DFT results

According to r2SCAN+rVV10, a surface Hf atom (bonded to 4 F and 4 O; 2.2 Å below the adsorbate-free surface's top heavy atom; one of 2 alike) beside reacted HfI4 (split into HfI3 (on F) and I (on Hf)) on fluorinated monoclinic HfO2(-111), with 18.3 F per nm² (coverage 0.76 per nm²) (remark: the surface is metastable, as it has a lower form; other products may be lower) has a shortest bond length Hf-F of 1.90 Å, a longest bond length Hf-F of 2.24 Å, a shortest bond length Hf-O of 2.11 Å and a longest bond length Hf-O of 2.30 Å.
At the r2SCAN+rVV10 level, a Hf atom (bonded to 4 F, and to W of the surface) of intact adsorbed HfF4 on pristine W(110) (adsorbate coverage of 0.88 per nm²) shows a shortest bond length Hf-F of 1.90 Å, a longest bond length Hf-F of 2.06 Å, a bond length Hf-W (to the surface) of 2.77 Å and a height above the adsorbate-free surface's top heavy atom of 2.4 Å.